DFT results

## clean copper (111) surface, reaction Ru(tmm)(CO)3 → Ru(tmm)(CO)2* + CO* (Ru(tmm)(CO)3 = tricarbonyl(trimethylenemethane)ruthenium) at a full inhibitor layer of imidazole (bound by imidazole → C3H3N2* + ½ H2; 6.1 per nm²), less one molecule per cell,, 1.48 nm² periodic slab model
optB88-vdW//r2SCAN+rVV10 results
remark: not checked against measurements; a surface atom is drawn up, over an unknown barrier
ΔE, separated reactants → adsorbed products: 0.89 eV

## β-Si3N4(0001) surface terminated with 6.0 Si-H and 6.0 NH groups per nm², reaction N-H* + RuCp2 → N-Ru(C5H5)* + CpH (RuCp2 = bis(cyclopentadienyl)ruthenium), 1.50 nm² periodic slab model
optB88-vdW//r2SCAN+rVV10 results
remark: not checked against measurements; other bonds change too; the gaseous product is hardly bound there
ΔE, separated reactants → adsorbed products: 2.03 eV

## amorphous HfO2 with 6.7 OH/nm², reaction O-H* + Hf(NMe2)4 → O-Hf(NMe2)3* + HNMe2 (Hf(NMe2)4 = tetrakis(dimethylamido)hafnium) at a full inhibitor layer of (3-aminopropyl)triethoxysilane (bound by APTES + H* → SiC7H18NO2* + C2H6O; 1.7 per nm²), 1.19 nm² periodic slab model
HSE06-D3(BJ)//r2SCAN+rVV10 results
remark: not checked against measurements; one patch of a glass that a learned potential made
ΔE, separated reactants → adsorbed products: 0.22 eV

## clean (100)-oriented TiN surface, reaction [C4H10N]* + MoCl5 → Cl* + [C4H10N]MoCl4* at a full inhibitor layer of butylamine (bound by BuNH2 → C4H10N* + ½ H2; 5.6 per nm²), less one molecule per cell,, 1.78 nm² periodic slab model
rev-vdW-DF2//r2SCAN+rVV10 results
remark: not checked against measurements; in the adsorbed product the ligand only bridges to the surface
ΔE, separated reactants → adsorbed products: -2.29 eV

## methylated amorphous SiO2 (a model of SiOCH), with 2.8 Si-CH3 and 1.4 OH per nm², reaction [C7H17NO2Si]H* + Ru(EtCp)2 → [C7H17NO2Si]Ru(EtCp)* + EtCpH (Ru(EtCp)2 = bis(ethylcyclopentadienyl)ruthenium) at a full inhibitor layer of (3-aminopropyl)triethoxysilane (bound by APTES + H* → SiC7H18NO2* + C2H6O; 0.7 per nm²), 1.45 nm² cell
ωB97M-V//r2SCAN+rVV10 results
remark: not checked against measurements; one patch of a glass that a learned potential made; the slab may have a lower form
ΔE, separated reactants → adsorbed products: 1.64 eV

## Si0.5Ge0.5(100) with Si–Ge dimers each carrying OH on the Si and H on the Ge, the OH alternating sides along the row, reaction HfCl4 → HfCl3* + Cl* (opening one of the surface's Si-Si bonds), 1.22 nm² periodic slab model
r2SCAN+rVV10 results
remark: not checked against measurements; one random arrangement of the alloy
ΔE, separated reactants → adsorbed products: 1.38 eV

## amorphous MoO3 with 4.1 OH per nm² (a model of molybdenum's native oxide), reaction Hf(MeCp)2Me2 → Hf(MeCp)2Me* + Me* (Hf(MeCp)2Me2 = dimethylbis(methylcyclopentadienyl)hafnium), 1.46 nm² cell
optB88-vdW//r2SCAN+rVV10 results
remark: not checked against measurements; one patch of a glass that a learned potential made
ΔE, separated reactants → adsorbed products: -1.91 eV

## amorphous Ta2O5 with 4.7 OH per nm² after the reaction O-H* + Mo(PhEt)2 → O-Mo(PhEt)(PhEt·H)*, reaction Mo(PhEt)(PhEt·H)* + H2 → MoH(PhEt)* + PhEt·H2, 1.27 nm² periodic slab model
rev-vdW-DF2//r2SCAN+rVV10 results
remark: not checked against measurements; one patch of a glass that a learned potential made; the precursor's own reaction is doubtful; the reference surface isn't in its lowest form; the slab has a lower form; the surface rearranged as it relaxed
ΔE, separated reactants → adsorbed products: 0.18 eV
net reaction energy with reactants and products at infinite separation: 0.21 eV
by-product desorption energy: 0.03 eV